- the gas-phase ion-pair formation e⁻ + SiH2(NSi2H6) → SiH(NSi2H6)⁺ + H⁻ + e⁻: B2GP-PLYP-D3(BJ)//ωB97X-D3(BJ) (remark: not checked against measurements) thermochemical threshold energy at 0 K 9.79 eV
- the gas-phase dissociative electron attachment e⁻ + Al(hfac) → Al⁻ + hfac, hfac: hexafluoroacetylacetonato: B2GP-PLYP-D3(BJ)//ωB97X-D3(BJ) (remark: not checked against measurements) thermochemical threshold energy at 0 K 5.12 eV
- the gas-phase dissociative ionization e⁻ + BEt2Cl → BEtCl⁺ + C2H5 + 2 e⁻: PBE0-D3(BJ)//ωB97X-D3(BJ) (remark: not checked against measurements) thermochemical threshold energy at 0 K 10.82 eV
- gas-phase dissociative electron attachment e⁻ + SiHMeCl → SiMeCl⁻ + H: CCSD(T)//ωB97X-D3(BJ) (remark: not checked against measurements) thermochemical threshold energy at 0 K 1.58 eV
- gas-phase EI fragmentation NHCl + e⁻ → [NH]⁺ + Cl + 2e⁻: ωB97M-V//ωB97X-D3(BJ) (remark: not checked against measurements; a ground state's spin is unsure) thermochemical threshold energy at 0 K 16.13 eV
- the gas-phase dissociative electron attachment e⁻ + RuF2(OH) → RuF2⁻ + OH: ωB97M-V//ωB97X-D3(BJ) (remark: not checked against measurements) thermochemical threshold energy at 0 K 0.39 eV
- gas-phase reaction e + NS → N⁺ + S + 2e: r2SCAN-D4//ωB97X-D3(BJ) (remark: not checked against measurements) thermochemical threshold energy at 0 K 19.62 eV
- the gas-phase ion-pair formation e⁻ + SiCpCl → SiCl⁺ + Cp⁻ + e⁻: ωB97M-V//ωB97X-D3(BJ) (remark: not checked against measurements) thermochemical threshold energy at 0 K 8.57 eV
- gas-phase ion-pair formation e⁻ + Mo(PhEt)(CO)3 → Mo(PhEt)(CO)2⁻ + CO⁺ + e⁻, PhEt: ethylbenzene: B2GP-PLYP-D3(BJ)//ωB97X-D3(BJ) (remark: not checked against measurements) thermochemical threshold energy at 0 K 15.08 eV
- gas-phase electron-impact dissociative ionization TeO2Br + e⁻ → O⁺ + TeOBr + 2e⁻: PBE0-D3(BJ)//ωB97X-D3(BJ) (remark: not checked against measurements) thermochemical threshold energy at 0 K 16.20 eV
- gas-phase DEA reaction NiPr + e⁻ → (CH3)2CN⁻ + H, parent molecule: isopropylnitrene: PBE0-D3(BJ)//ωB97X-D3(BJ) (remark: not checked against measurements) thermochemical threshold energy at 0 K 0.82 eV
- gas-phase ion-pair formation e⁻ + Ir(CO)(PMe3) → Ir(CO)⁻ + PMe3⁺ + e⁻: ωB97M-V//ωB97X-D3(BJ) (remark: not checked against measurements; far from the other functionals; includes a large, rough spin-orbit shift) thermochemical threshold energy at 0 K 9.20 eV
- gas-phase EI fragmentation RuCl3Br + e⁻ → [RuCl3]⁺ + Br + 2e⁻: CCSD(T)//ωB97X-D3(BJ) (remark: not checked against measurements; some of this molecule's thresholds have a large triples correction; a ground state's spin is unsure) thermochemical threshold energy at 0 K 11.45 eV
- electron attachment to an isolated SiH(CF3) molecule with dissociation into neutral SiH and the CF3⁻ anion: r2SCAN-D4//ωB97X-D3(BJ) (remark: not checked against measurements) thermochemical threshold energy at 0 K 1.27 eV
- the gas-phase dissociative electron attachment e⁻ + GeH(OMe)2 → Ge(OMe)2⁻ + H: B2GP-PLYP-D3(BJ)//ωB97X-D3(BJ) (remark: not checked against measurements) thermochemical threshold energy at 0 K 0.85 eV
- gas-phase DEA reaction AlHBr2 + e⁻ → AlHBr⁻ + Br: B2GP-PLYP-D3(BJ)//ωB97X-D3(BJ) (remark: not checked against measurements) thermochemical threshold energy at 0 K 2.68 eV
- gas-phase ion-pair formation e⁻ + GaCl2(NMe3) → GaCl2⁻ + NMe3⁺ + e⁻: B2GP-PLYP-D3(BJ)//ωB97X-D3(BJ) (remark: not checked against measurements) thermochemical threshold energy at 0 K 5.97 eV
- gas-phase dissociative ionization e⁻ + AsH2(SMe) → AsH(SMe)⁺ + H + 2 e⁻: PBE0-D3(BJ)//ωB97X-D3(BJ) (remark: not checked against measurements) thermochemical threshold energy at 0 K 10.37 eV
- dissociative electron attachment to gas-phase Te(SiH3)2 producing Te(SiH3)⁻ and SiH3: CCSD(T)//ωB97X-D3(BJ) (remark: not checked against measurements) thermochemical threshold energy at 0 K 0.27 eV
- gas-phase dissociative ionization e⁻ + MoCp2Me2 → MoCpMe2 + Cp⁺ + 2 e⁻: r2SCAN-D4//ωB97X-D3(BJ) (remark: not checked against measurements; a ground state's spin is unsure) thermochemical threshold energy at 0 K 11.63 eV
- the gas-phase dissociative electron attachment e⁻ + OEt → C2H5 + O⁻, parent molecule: ethoxyl radical: PBE0-D3(BJ)//ωB97X-D3(BJ) (remark: not checked against measurements; a structure keeps a stray imaginary mode) thermochemical threshold energy at 0 K 2.62 eV
- gas-phase dissociative ionization e⁻ + Si(nPr)Cl2 → Si(nPr)Cl + Cl⁺ + 2 e⁻: ωB97M-V//ωB97X-D3(BJ) (remark: not checked against measurements) thermochemical threshold energy at 0 K 16.28 eV
- gas-phase dissociative ionization e⁻ + AlMe(Me-amd) → Al(Me-amd) + CH3⁺ + 2 e⁻, Me-amd: N,N'-dimethylacetamidinato: ωB97M-V//ωB97X-D3(BJ) (remark: not checked against measurements) thermochemical threshold energy at 0 K 11.64 eV
- gas-phase negative ion formation via e⁻ + GeHF2 → GeHF + F⁻: PBE0-D3(BJ)//ωB97X-D3(BJ) (remark: not checked against measurements) thermochemical threshold energy at 0 K 0.60 eV